DFT results

calcium metagermanate perovskite [Pnma, No. 62]
functional: r²SCAN
electronic permittivity by r2SCAN: 4.08

C3Tl4Zr4 [R-3m, No. 166]
functional: r²SCAN
formation energy: -0.6 eV/atom

CuLa8Na3Nb4O24 [P-1, No. 2]
functional: r²SCAN
formation energy: -3.2 eV/atom

Na2Ba3HgPo2Te2 [R-3m], neutral Te vacancy, Te-rich
functional: r2SCAN+rVV10
formation energy: 4.8 eV

Gd3HK3NO5 [C2/m, No. 12], (10-1) slab
functional: r²SCAN
surface energy: 0.6 J/m2

Ho3Er3Ta4B20 [P6/mmm], face: (0 0 1)
functional: r2SCAN+rVV10
surface energy of the lowest termination of (001): 1.76 J/m²
work function of the lowest termination of (001): 3.80 eV

calcite-type strontium carbonate
functional: r2SCAN+U
calculated band gap: 5.3 eV

Ru3Rh [P21/m]
functional: r²SCAN
volume: 14 Å³/atom

ruthenium monophosphide [Pnma, No. 62]
functional: r²SCAN
net magnetic moment: 0.0 μB/atom

RuOs3P8 [P2/m]
functional: r²SCAN
shear modulus: 167 GPa
Young's modulus: 398 GPa

Ge3ScTa4 [I4/mcm, No. 140], (112) slab
functional: r²SCAN
surface energy: 1.9 J/m2

CuNi6Rh [Fm-3m, No. 225]
functional: r²SCAN
volume: 11 Å³/atom

F4Rb3Tl [Pm-3m, No. 221]
functional: r²SCAN
net magnetic moment: 0.0 μB/atom

As23GdSe24Te12 [Cm, No. 8]
functional: r2SCAN+D3
remark: the magnetic order is undecided
largest atomic moment: 7.01 μB
magnetisation: 0.05 T
lead of parallel spins over the best other order: 0.0 meV per magnetic atom

Na4O12Si3Sn2 [R-3c, No. 167], (01-12) slab
functional: r²SCAN
remark: may be polar
surface energy: 1.2 J/m2

BSZr2 MAX phase, (0001) slab
functional: r²SCAN
surface energy: 1.6 J/m2

K2O9PbSi3 [P6_3/m, No. 176]
functional: HSE06
calculated band gap: 4.3 eV

BSn2Ti6 [Fm-3m, No. 225]
functional: r²SCAN
largest atomic moment: 0.50 μB
magnetisation: 0.00 T
size of the spin polarisation at Fermi level: 0.00 %
lead of parallel spins over the best other order: -15 meV per magnetic atom

Al2GaSb3 [Imm2, No. 44], interstitial H atom (H_i)
functional: the study of a defect (r2SCAN+rVV10, against HSE06's band edges)
defect's formation energy in mid-gap, under the growth that favours it: 1.60 eV

RhSe4TlZn2 [P3m1, No. 156]
functional: HSE06
volume: 23 Å³/atom

La2O5Pt2 [P4_2/m, No. 84], N on the O site (N_O)
functional: r2SCAN, against HSE06's band edges
defect's donor level, below the conduction-band bottom: 2.75 eV
dopant acceptor level above the valence-band top: 1.52 eV
defect's deepest level, from the nearer band edge: 1.52 eV

Bi3C4CsZr6 [R-3m, No. 166]
functional: r²SCAN
formation energy: -0.9 eV/atom

GaI3V [Cmcm, No. 63]
functional: HSE06
calculated least direct gap: 3.05 eV

CoCu4Ni3V4 [Pm, No. 6]
functional: r²SCAN
formation energy: -0.1 eV/atom